beta-Ga2O3 (C2/m), Se on O's site, charge +3, spin 1/2, on the O site with 3 Ga at a mean 1.91 Å, about C1 symmetry, nucleus: Ga with 5 O at 1.88 to 2.02 Å and 1 Se at 2.89 Å, 2.89 Å from the atom with the most spin / r2SCAN on HSE06 geometries (remark: this charge is never the stable one) / ⁶⁹Ga nuclear quadrupole coupling eQV_zz/h: 18.7 MHz / site spin magnetisation (Voronoi-cell integration): 0.004 electrons
wurtzite GaN (P6_3mc, hexagonal), pair made of a native N interstitial and a Fe substitutional on Ga, charge 0, spin 2, about Cs symmetry, nucleus: Ga with 4 N at 1.94 to 1.96 Å, 3.18 Å from the atom with the most spin / HSE / ⁶⁹Ga nuclear quadrupole coupling eQV_zz/h: -6.78 MHz / asymmetry of the EFG tensor: 0.45 / site spin magnetisation (Voronoi-cell integration): 0.002 electrons / s contribution to the site's PAW-sphere spin magnetisation: 0.001 electrons / integrated p spin density inside the atomic PAW sphere: 0.001 electrons / integrated d spin density inside the atomic PAW sphere: 0.001 electrons